Calculated properties

Si, complex formed by Ni in an interstitial position and substitutional S, charge +1, spin 1/2, about C1 symmetry, nucleus: Ni with 1 S at 2.22 Å and 5 Si at 2.28 to 2.57 Å, part of the defect and with the most spin
functional: DD-PBE0 on HSE06 geometries
remark: transition-metal guests' couplings missed their lab check; much of the isotropic part may be the PAW potential's error; the orbital term is left out, and may be large
isotropic ⁶¹Ni hyperfine coupling a: -134 MHz